At the r2SCAN shifted to the HSE06 gap level, LaAgLi2Cl6 (space group R3) shows a refractive index perpendicular to the c axis at 589 nm of 1.79 and a real part of the refractive index for E ∥ c at 589 nm of 1.77.
According to HSE06, MgSO3 (magnesium sulfite) (space group P2_1/c) has a calculated direct gap Eg^dir of 6.45 eV and a calculated fundamental gap including spin–orbit effects of 6.45 eV.
At the r2SCAN level, Au5Pd6Hf (space group Cmmm) shows an occupation n_5d per Hf atom of 2.7, a band center ε_5d − EF of occupied Hf states of -3.48 eV, an occupation n_4d per Pd atom of 9.4, a band center ε_4d − EF of occupied Pd states of -2.59 eV, an occupation n_5d per Au atom of 9.7 and a band center ε_5d − EF of occupied Au states of -4.28 eV.
At the r2SCAN level, Ga2Ba3N4 (space group Pnna) shows a band gap pressure coefficient of 40.7 meV/GPa, a calculated hydrostatic deformation potential of the gap (dE_g/dlnV) of -3.22 eV, a calculated volume deformation potential of the minimum direct band gap of -3.87 eV and a bulk modulus under hydrostatic loading of 79.2 GPa.
According to r2SCAN, Al15HfTb4 (space group R-3m) has a shortest Al–Al distance of 2.75 Å, a Tb–Al nearest-neighbor distance of 2.94 Å and a Hf–Al nearest-neighbor distance of 2.97 Å.
According to r2SCAN+SOC, SrTl2Po2 (space group R-3m) has a spin splitting ΔEVB of 0.00 meV, an α (VB spin splitting) of 0.00 eV Å, a spin-orbit-induced spin splitting in the conduction band of 0.00 meV and a spin-splitting parameter α of the conduction band of 0.00 eV Å.
At the r2SCAN+rVV10 level, PaBaRb2S4 (space group P2/m) shows a Pa spin moment magnitude (with SOC) of 0.85 μ_B and a total spin mag. moment incl. SO coupling of 0.93 μB per formula unit.
At the r2SCAN level, Mg4P6N12Te (space group I-43m) shows a Bader partial charge averaged over Mg sites of 1.71 e, a Bader partial charge averaged over P sites of 3.66 e, a Bader partial charge averaged over N sites of -2.27 e and a Bader partial charge averaged over Te sites of -1.58 e.
According to r2SCAN, MgSi2 (space group R-3m) has a 450 nm reflectance of 43 %, a 550 nm reflectance of 41 %, a 633 nm reflectance of 36 % and a 650 nm reflectance of 36 %.
According to r2SCAN, AgSrP3O9 (space group P-1) has an occupation n_4d per Ag atom of 9.9, a mean energy of the filled silver 4d states measured from the valence band edge of -1.02 eV, an occupation n_3p per P atom of 1.0, a mean energy of the filled phosphorus 3p states measured from the valence band edge of -6.39 eV, an occupation n_2p per O atom of 4.9 and a mean energy of the filled oxygen 2p states measured from the valence band edge of -3.97 eV.
According to r2SCAN, Sn5Tl2La3 (space group Cmmm) has an occupation n_6p per Tl atom of 1.7, a band center ε_6p − EF of occupied Tl states of -2.76 eV, an occupation n_5s per Sn atom of 1.4, a band center ε_5s − EF of occupied Sn states of -6.94 eV, an occupation n_5p per Sn atom of 2.5 and a band center ε_5p − EF of occupied Sn states of -2.11 eV.
According to r2SCAN+rVV10, C18H18Eu2N2O22 (space group P-1) has a C44 of 15.9 GPa, a C55 of 16.8 GPa, a C66 of 17.5 GPa, a C14 of -4.0 GPa, a C15 of -4.6 GPa and a C16 of -1.3 GPa.
According to r2SCAN, IrRhCa2Ge4 (space group Amm2) has an interband imaginary permittivity ε″ at 3 eV of 10 and an interband imaginary permittivity ε″ at 5 eV of 8.1.
At the r2SCAN+rVV10 level, ordered Ba2AsBr0.5Cl0.5 (space group P2/m) shows a CBM effective mass of 0.46 mₑ.
At the r2SCAN level, SrNb(PO4)2 (space group C2/m) shows a Bader partial charge averaged over Sr sites of 1.73 e, a Bader partial charge averaged over Nb sites of 2.62 e, a Bader partial charge averaged over P sites of 3.88 e and a Bader partial charge averaged over O sites of -1.51 e.
At the r2SCAN level, Ga5Zn4Ag (space group C2/m) shows an unscreened Drude plasma frequency ħω_p of 7.97 eV, a minimum unscreened plasma energy over polarizations of 6.83 eV, a lowest plasmon excitation energy of 12.80 eV, a localized surface plasmon resonance quality factor −ε1/ε2 at 633 nm of 1.5, an opaque-surface solar absorptance α_sol of 14 % and a luminous transmittance T_lum for a 10 nm thin film of 12 %.
At the r2SCAN+rVV10 level, SnHgCu2Te2Se2 (space group Fmm2) shows a resistivity–mean free path product along the worst axis of 547 ×10⁻¹⁶ Ω m².
At the r2SCAN level, Lu2CdS4 (space group Fd-3m) shows an occupation n_5d per Lu atom of 1.8, an occupation n_4f per Lu atom of 14, a mean energy of the filled lutetium 4f states measured from the valence band edge of -3.68 eV, an occupation n_4d per Cd atom of 10, a mean energy of the filled cadmium 4d states measured from the valence band edge of -7.68 eV and an occupation n_3p per S atom of 4.9.
According to r2SCAN+U, CaMn(PO4)2 (space group P-3) has an absolute difference between majority- and minority-spin VBM energies of 0.05 eV and an opposite-spin CBM relative to the overall CBM of 0.71 eV.
At the r2SCAN level, Co5Ta (space group Cmmm) shows a C44 of 151 GPa, a C55 of 157 GPa and a C66 of 152 GPa.
According to r2SCAN, TiNiP (space group P-62m) has a Ni quadrupolar coupling magnitude of 4.16 MHz and a highest ν_NQR(Ni) of 2.09 MHz.
At the r2SCAN+U level, Ti2Mn2LaSr3O12 (space group R-3m) shows a CBM effective mass of 2.00 mₑ.
At the r2SCAN level, Al2NiSi2 (space group Immm) shows an unscreened Drude plasma frequency ħω_p of 6.60 eV, a minimum unscreened plasma energy over polarizations of 4.92 eV, a lowest plasmon excitation energy of 17.76 eV, an opaque-surface solar absorptance α_sol of 39 %, a luminous transmittance T_lum for a 10 nm thin film of 21 % and a hyperbolic spectral bandwidth Δ(ħω) of 0.00 eV.
At the r2SCAN level, Al3AuY (space group Pnma) shows a Bader partial charge averaged over Y sites of 1.52 e, a Bader partial charge averaged over Au sites of -3.66 e and a Bader partial charge averaged over Al sites of 0.71 e.
According to r2SCAN, CoScC (space group C2/m) has a Co–C nearest-neighbor distance of 1.88 Å and a Sc–C nearest-neighbor distance of 2.30 Å.
At the r2SCAN level, Au2RhBa4 (space group C2/m) shows a net magnetic moment μ of 0.0 μB per atom.
According to r2SCAN+rVV10, PtBi4 (space group C2/c) has a wavelength of the dip in R(λ) of 600 nm and a reflectance R(λ_dip) of 57 %.
According to r2SCAN, Rh2MnSc (space group Fm-3m) has a cell volume per atom of 15 Å^3/atom.
According to r2SCAN shifted to the HSE06 gap, NaCsF3 (space group C2/m) has an index of refraction for b-polarized light (589 nm) of 1.41, a real part of the refractive index for E ∥ c at 589 nm of 1.42 and a n(589 nm) for E ⊥ bc of 2.23.
According to r2SCAN, Sn8NiLa4 (space group Pmm2) has a D(EF) of 0.37 per eV per atom.
According to r2SCAN, Zn2CuV (space group P4/mmm) (remark: metallic, and in good metals electrons carry most of the heat) has a B/G of 2.10, a longitudinal sound velocity of 5.14 km/s, a transverse sound velocity of 2.78 km/s, an average elastic wave velocity vm of 3.10 km/s, a θD of 391 K and a theoretical minimum κL of 1.1 W/m-K.
At the r2SCAN+rVV10 level, Sr4GeTeBr2 (space group P2/m) shows an electron effective mass along b of 0.26 mₑ, an electron effective mass me* at 4° to [101] of 0.35 mₑ and an effective mass of electrons in the [10−1] direction of 1.4 mₑ.